compound & symmetry & system & theory & remark & result \\
\hline
cubic Y2O3 & Ia-3 & Ca on Y's site next to N on O's site, charge +2, C1 symmetry, local vibrational mode: the only one, mainly a stretch of O-N & DFT-r2SCAN & its lab check passed, but had no case like this & harmonic ¹⁴N → ¹⁵N isotope shift for the defect N atom -25.5 cm^-1; harmonic isotopic shift on replacing ¹⁶O with ¹⁸O at a site 1.27 Å from the defect's N -35.9 cm^-1 \\
bixbyite Sc2O3 & - & N(O) center, charge +4, C1 symmetry, local vibrational mode: the highest of 2 & DFT-r2SCAN & its lab check passed, but had no case like this & harmonic ¹⁴N → ¹⁵N isotope shift for the defect N atom -21.5 cm^-1 \\
diamond-cubic Ge & - & (B(Ge) + N(Ge)) complex, at the measured lattice, charge 0, C3v symmetry, local vibrational mode: the 3rd highest of 3 & DFT-r2SCAN & - & change in harmonic wavenumber when the defect's boron-11 atom is replaced by boron-10 15.1 cm^-1 \\
4H-SiC & - & (Si(C) + Si(C)) complex, 4H polytype, charge 0, Cs symmetry, local vibrational mode: the highest of 5, in a phonon gap & DFT-r2SCAN & its lab check passed, but had no case like this & ²⁸Si→³⁰Si isotope shift of the harmonic frequency for the defect's Si atom -4.0 cm^-1 \\
bixbyite In2O3 & - & S(O) center, charge +2, C1 symmetry, local vibrational mode: the only one, mainly a stretch of O-S & DFT-r2SCAN & its lab check passed, but had no case like this & Δω_harm (³²S → ³⁴S, defect S atom) -6.4 cm^-1; harmonic isotopic shift on replacing ¹⁶O with ¹⁸O at a site 1.68 Å from the defect's S -28.3 cm^-1 \\
monoclinic ZrO2 & P21/c & C on O's site next to La on Zr's site, charge +3, at a 3-fold site of O, C1 symmetry, local vibrational mode: the highest of 3 & DFT-r2SCAN & its lab check passed, but had no case like this; the structure may be metastable in r2SCAN & change in harmonic wavenumber when the defect's carbon-12 atom is replaced by carbon-13 -29.4 cm^-1 \\
zincblende InP & F-43m & (N(P) + Vac(P)) complex, charge -1, C1 symmetry, local vibrational mode: the 2nd highest of 3 & DFT-r2SCAN & - & harmonic ¹⁴N → ¹⁵N isotope shift for the defect N atom -14.1 cm^-1 \\
HfZrO4 & Pc & C on O's site next to Y on Zr's site, polar orthorhombic phase, Hf and Zr in alternate (001) planes, charge +2, at a 4-fold site of O, C1 symmetry, local vibrational mode: the 2nd highest of 2, an asymmetric O-C-O stretch & DFT-r2SCAN & its lab check passed, but had no case like this & change in harmonic wavenumber when the defect's carbon-12 atom is replaced by carbon-13 -25.2 cm^-1 \\
hexagonal GaN & - & (Sc(Ga) + N(i)) complex, charge +2, Cs symmetry, local vibrational mode: the highest of 3, mainly a stretch of N-N & DFT-r2SCAN & - & harmonic ¹⁴N → ¹⁵N isotope shift for the defect N atom -31.1 cm^-1; ¹⁴N → ¹⁵N isotope shift of the harmonic frequency for an N atom 1.18 Å from the defect N atom -31.0 cm^-1 \\
hexagonal La2O3 & - & (Al(La) + Vac(O)) complex, charge 0, at a 4-fold site of O, C1 but nearly Cs symmetry, local vibrational mode: the 2nd highest of 2 & DFT-r2SCAN & its lab check passed, but had no case like this; may lie within the host's longitudinal optical band & harmonic isotopic shift on replacing ¹⁶O with ¹⁸O at a site 1.85 Å from the defect's Al -12.7 cm^-1 \\
molybdenite (MoS2) & P63/mmc & (N(S) + W(Mo)) complex, 2H polytype, at the measured lattice, charge -1, Cs symmetry, local vibrational mode: the 3rd highest of 4 & DFT-r2SCAN & - & harmonic ¹⁴N → ¹⁵N isotope shift for the defect N atom -17.2 cm^-1 \\